First-principles data

La3GeS2 [P-3m1] by GGA-PBEsol (remark: without LO-TO splitting) -> highest zone-center phonon frequency 235 cm⁻¹
IrNi2ZnB [P4/mmm] by PET-OMat-S (machine-learned potential) (remark: without LO-TO splitting) -> highest zone-center phonon frequency 713 cm⁻¹
KNbSe2 [P6_3/mmc] by GGA-PBEsol (remark: without LO-TO splitting) -> highest zone-center phonon frequency 311 cm⁻¹
NiPdAu2In8 [I4/mmm] by r2SCAN meta-GGA (remark: without LO-TO splitting) -> highest zone-center phonon frequency 180 cm⁻¹
SnSi3 [Pmmn] by GGA-PBEsol (remark: without LO-TO splitting) -> highest zone-center phonon frequency 491 cm⁻¹
SrCu4In [F-43m] by GGA-PBEsol (remark: without LO-TO splitting) -> highest zone-center phonon frequency 222 cm⁻¹
Ti8Mo2NiPt [I4/mmm] by r2SCAN meta-GGA (remark: without LO-TO splitting) -> highest zone-center phonon frequency 287 cm⁻¹
ordered Hg0.4Zn0.6S0.2Se0.8 [R3m], (11-20) biaxial strain, ε = +1.2% by r2SCAN meta-GGA (remark: without LO-TO splitting) -> highest zone-center phonon frequency 304 cm⁻¹
MgTiZn [P4/nmm] by GGA-PBEsol (remark: without LO-TO splitting) -> highest zone-center phonon frequency 267 cm⁻¹
PtAg2Cu [Cmmm] by HISS (remark: without LO-TO splitting) -> highest zone-center phonon frequency 216 cm⁻¹
CrB-type NbB [Cmcm] by SevenNet-0 (machine-learned potential) (remark: without LO-TO splitting) -> highest zone-center phonon frequency 582 cm⁻¹
Au2InSnSb2 [R3m] by HSE06 hybrid DFT (remark: without LO-TO splitting) -> highest zone-center phonon frequency 124 cm⁻¹
Ga5As4Sb [R3m], at 1.5 GPa by r2SCAN meta-GGA (remark: without LO-TO splitting) -> highest zone-center phonon frequency 280 cm⁻¹
HfFeCoGa [F-43m] by GGA-PBEsol (remark: without LO-TO splitting) -> highest zone-center phonon frequency 250 cm⁻¹
SnPbGe3Si3 [Pm], +1.6% biaxial (001) strain at constant perpendicular cell length by r2SCAN meta-GGA (remark: without LO-TO splitting) -> highest zone-center phonon frequency 349 cm⁻¹
Fe2P-type Pd2Ge, (0001) biaxial strain, ε = -2% by PET-OMat-S (machine-learned potential) (remark: without LO-TO splitting) -> highest zone-center phonon frequency 236 cm⁻¹